Task: estimate the PBE result for Ta3TiC4 (space group Cmmm).
Answer: density of states within about 0.2 eV of the Fermi energy 0.309 states/eV per atom

Q: What does PET-OMat-S (machine-learned potential) give for tetragonal TiSiO4 (space group I-4m2, #119) (uniaxial [110] strain of +1.2%)?
A: The average volume per atom is 10 A^3/atom.

Q: What does PBE+D3 give for In2SbP (space group P-4m2)?
A: The enthalpy of mixing ΔH_mix from the F-43m end members InP and InSb is 50.87 meV per atom.

Measurements on unstrained InPt3 (yixunite, Pm-3m) find a density of 18.33 g/cm³ (given as specific gravity).
Q: What does PBEsol give for Cu3Au-type InPt3 (-1.5% (001) biaxial strain)?
A: The crystal density is 18.48 g/cm3, the mean nearest-neighbour distance is 2.781 Å, the distance from indium to the closest atom in its first coordination shell is 2.781 Å, the longest center-to-vertex distance in the In coordination polyhedron is 2.829 Å and the strain component in the direction normal to (001) is 1.853 %.

Q: What does PBEsol give for AlB2-type NbB2?
A: The min. optical phonon freq. at Γ (imag. as negative) is 435.2 cm^-1 and the mean free path of electrons at 300 K is 7.656 nm.

Q: What does PET-MAD-S 1.6 (machine-learned potential) give for tetragonal AlB2P3 (space group I-4m2, #119)?
A: The K0 is 127 GPa.

Task: estimate the LDA result for PtS (space group P42/mmc) (-2.25% uniaxial strain along [001]) (remark: doubtful).
Answer: hole effective mass mh* harmonically averaged over directions 0.343 m_e

Task: estimate the PET-OMAD-S (machine-learned potential) result for B2 RuTi (space group Pm-3m, #221) (under an applied pressure of 9 GPa) (remark: without LO-TO splitting).
Answer: highest-frequency Γ mode without LO–TO splitting 239 cm^-1

Q: What does r2SCAN give for PdNiSn2 (space group P-3m1)?
A: The elastic tensor component C13 is 93.03 GPa, the elastic tensor component C33 is 190.3 GPa, the elastic tensor component C44 is 73.36 GPa, the isotropically averaged Drude plasma energy is 6.952 eV, the basal-plane Drude plasma energy ħω_p is 7.808 eV and the intraband plasma energy for polarisation parallel to the c axis is 4.802 eV.

Q: What does PBEsol give for GeSiC2 (space group R3m) (-3.6% biaxial strain in the (11-20) plane)?
A: The S-wave velocity of the polycrystalline material is 5.655 km s⁻¹ and the ΘD (elastic) is 842.2 K.

Measurements on unstrained GaAs (F-43m) find a band gap of 1.43 eV (bulk).
Q: What does HSE03 give for zincblende GaAs (space group F-43m, #216) (+1.2% (001) biaxial strain)?
A: The computed energy band gap is 1.0 eV.

Q: What does r2SCAN give for Al3NP2 (space group P3m1)?
A: The average volume per atom is 17 A^3/atom.

Task: estimate the MACE-MPA-0 (machine-learned potential) result for α′-Ag3In (space group Pm-3m) (-0.5% biaxial strain in the (001) plane).
Answer: strain energy per atom 0.167 meV per atom and average in-plane stress (tensile positive) -0.284 GPa

Task: estimate the r2SCAN result for trigonal In3Pd2 (space group P-3m1, #164).
Answer: density of states within about 0.2 eV of the Fermi energy 0.268 states/eV per atom, isotropically averaged Drude plasma energy 5.790 eV, basal-plane Drude plasma energy ħω_p 6.200 eV, intraband plasma energy for polarisation parallel to the c axis 4.870 eV, product of resistivity and electron mean free path, averaged over directions 14.88 10⁻¹⁶ Ω m² and basal-plane resistivity scaling figure of merit (ρ0λ) 13.29 10⁻¹⁶ Ω m²

Task: estimate the LDA result for cubic Pb4TeS3 (space group Pm-3m, #221).
Answer: average volume per atom 27 A^3/atom

Q: What does PBEsol give for B1 TaC (+0.5% (001) biaxial strain)?
A: The basal-plane resistivity scaling figure of merit (ρ0λ) is 6.928 10⁻¹⁶ Ω m², the (ρλ)_c is 7.007 10⁻¹⁶ Ω m², the strain energy per atom is 1.520 meV per atom and the average in-plane stress (tensile positive) is 4.379 GPa.